crystal & case & method & remark & result \\
\hline
amorphous In-Ga-O with In:Ga = 1:5 & O atom (bonded to 1 In and 2 Ga; 3.82 Å from the defect) at an O vacancy (charge 0; the missing O was bonded to 2 In and 2 Ga; nearest metals In at 2.0 Å, In at 2.0 Å, Ga at 2.1 Å, Ga at 2.5 Å and Ga at 3.1 Å) & r²SCAN & not checked against measurements; a learned potential made the glass; with the core hole its sign may differ & O 1s binding energy shift in the initial-state approximation, relative to the O mean in the pristine film -0.20 eV; initial-state O 1s core-level shift (CLS) from the same atom's binding energy in the pristine structure -0.15 eV \\
a-InGaZnO₄ model prepared by cooling at 3 K/ps & O atom (bonded to 1 Ga and 3 Zn; 3.79 Å from the defect) at an O vacancy holding one H (charge -1; as H on metal; the missing O was bonded to 2 In and 1 Zn; nearest metals In at 1.8 Å, In at 1.8 Å, Zn at 2.0 Å, Ga at 3.0 Å and Ga at 3.4 Å) & r²SCAN & not checked against measurements; a learned potential made the glass; metals trap two of the electrons, and in HSE06 such forms are almost never as stable as charge +1; without the cell's charged background, about 0.2 eV higher per unit of positive charge; with the core hole its sign may differ & O 1s binding energy shift in the initial-state approximation, relative to the O mean in the pristine film 0.01 eV; initial-state O 1s core-level shift (CLS) from the same atom's binding energy in the pristine structure -0.29 eV \\
amorphous InGaZnO_x (In/Ga/Zn molar ratio 4/1/1) & O atom (neighbours Ga at 1.86 Å (which has 4 O), In at 2.06 Å (6 O), In at 2.17 Å (6 O); 3.73 Å from the defect) at an O vacancy holding one H (charge -1; as H on metal; the missing O was bonded to 3 In and 1 Ga; nearest metals In at 1.6 Å, In at 1.7 Å, In at 2.5 Å, In at 3.3 Å and In at 3.4 Å) & r²SCAN & not checked against measurements; a learned potential made the glass; it may ionize in a larger cell; metals trap two of the electrons, and in HSE06 such forms are almost never as stable as charge +1; without the cell's charged background, about 0.2 eV higher per unit of positive charge; with the core hole its sign may differ & O 1s binding energy shift in the initial-state approximation, relative to the O mean in the pristine film -0.55 eV; initial-state O 1s core-level shift (CLS) from the same atom's binding energy in the pristine structure -0.92 eV \\
amorphous In-Ga-O with In:Ga = 3:1 & O atom (bonded to 3 In and 1 Ga; 3.04 Å from the defect) at interstitial H (charge +1; as a hydroxyl; nearest metals In at 2.5 Å, In at 2.6 Å, In at 2.8 Å, In at 2.9 Å and In at 2.9 Å) & r²SCAN & not checked against measurements; a learned potential made the glass; without the cell's charged background, about 0.2 eV higher per unit of positive charge; with the core hole its sign may differ & O 1s binding energy shift in the initial-state approximation, relative to the O mean in the pristine film 0.20 eV; initial-state O 1s core-level shift (CLS) from the same atom's binding energy in the pristine structure 0.06 eV \\
amorphous In-Ga-Zn oxide (In:Ga:Zn = 1:2:1) & O atom (bonded to 1 In, 1 Ga and 1 Zn; 2.87 Å from the defect) at an O vacancy (charge 0; the missing O was bonded to 3 Ga; nearest metals Ga at 1.6 Å, Ga at 1.6 Å, Ga at 2.4 Å, Ga at 3.2 Å and Zn at 3.4 Å) & r²SCAN & not checked against measurements; a learned potential made the glass; with the core hole its sign may differ & O 1s binding energy shift in the initial-state approximation, relative to the O mean in the pristine film -0.43 eV; initial-state O 1s core-level shift (CLS) from the same atom's binding energy in the pristine structure -0.28 eV \\
amorphous Ga-Zn-O with Ga:Zn = 1:1 & O atom (bonded to 1 Ga and 2 Zn; 3.83 Å from the defect) at interstitial H (charge +1; as a hydroxyl; nearest metals Ga at 2.4 Å, Ga at 2.6 Å, Zn at 2.6 Å, Zn at 2.6 Å and Zn at 2.6 Å) & r²SCAN & not checked against measurements; a learned potential made the glass; includes a lasting rearrangement of the glass; without the cell's charged background, about 0.2 eV higher per unit of positive charge; with the core hole its sign may differ & O 1s binding energy shift in the initial-state approximation, relative to the O mean in the pristine film -0.38 eV; initial-state O 1s core-level shift (CLS) from the same atom's binding energy in the pristine structure -0.01 eV \\
a-Ga₂O₃ & O atom (bonded to 3 Ga; 3.06 Å from the defect) at interstitial H (charge -1; as a hydroxyl; nearest metals Ga at 2.4 Å, Ga at 2.6 Å, Ga at 2.7 Å, Ga at 2.8 Å and Ga at 2.9 Å) & r²SCAN & not checked against measurements; a learned potential made the glass; metals trap two of the electrons, and in HSE06 such forms are almost never as stable as charge +1; includes a lasting rearrangement of the glass; without the cell's charged background, about 0.2 eV higher per unit of positive charge; with the core hole its sign may differ & O 1s binding energy shift in the initial-state approximation, relative to the O mean in the pristine film 0.58 eV; initial-state O 1s core-level shift (CLS) from the same atom's binding energy in the pristine structure 0.74 eV \\
amorphous InGaZnO_x (In/Ga/Zn molar ratio 3/1/2) & O vacancy holding one H (charge +1) & r²SCAN & not checked against measurements; a learned potential made the glass; without the cell's charged background, about 0.2 eV higher per unit of positive charge; with the core hole its sign may differ; some sites aren't minima in HSE06; some sites include a lasting rearrangement of the glass & initial-state ΔE_B(O 1s) (mean for the defect's O neighbors within 4 Å, referenced to the same atoms in the defect-free cell, averaged over 19 sites) 0.07 eV; ΔBE(O 1s) (initial state, with defect minus without for the same atoms, mean over O at r ≤ 4 Å from the defect, min over 19 sites) -0.20 eV; initial-state ΔE_B(O 1s) (mean for the defect's O neighbors within 4 Å, referenced to the same atoms in the defect-free cell, highest of 19 sites) 0.23 eV \\